Computed values

With r²SCAN, we obtain for KSiB3 (R-3m) an energy of formation of -0.1 eV per atom.
Calculations on LiMgIrH6 (P-43m) with r²SCAN yield an energy of formation of -0.5 eV per atom.
With r²SCAN, we obtain for Zn2Ga2O5 (C2/m) an energy of formation of -1.8 eV per atom.
Calculations on MgCr2ZrTe5 (P63mc) with r2SCAN+rVV10 yield an energy of formation of -0.7 eV per atom.
With r2SCAN+rVV10, we obtain for Y3O4 (P21/c) an energy of formation of -3.7 eV per atom.
Calculations on beta-lithium gallium oxide with r²SCAN yield an energy of formation of -2.2 eV per atom.
With GGA-PBEsol, we obtain for K2Cd2OTe2 (I4/mmm) an energy of formation of -0.8 eV per atom.
With r²SCAN, we obtain for Ba3YN3 (C2/m) an energy of formation of -0.9 eV per atom.
Calculations on ScGaHfO5 (P-1) with r²SCAN yield an energy of formation of -3.3 eV per atom.
Calculations on Mn3PdF8 (R-3) with HSE yield an energy of formation of -2.5 eV per atom.
Calculations on V6Fe12Ga5Ge (Cmmm) with r²SCAN yield an energy of formation of -0.2 eV per atom.
With HSE06+D3, we obtain for C2N4Cl2 (P21/c) an energy of formation of 0.4 eV per atom.
Calculations on BaAg2O2 (I41/amd) with r²SCAN yield an energy of formation of -1.3 eV per atom.
With r²SCAN, we obtain for Ge2N (P-1) an energy of formation of 0.0 eV per atom.
Calculations on Li2B3O4N (Pm) with r²SCAN yield an energy of formation of -2.2 eV per atom.
With r²SCAN, we obtain for VMo2Cr (F-43m) an energy of formation of 0.0 eV per atom.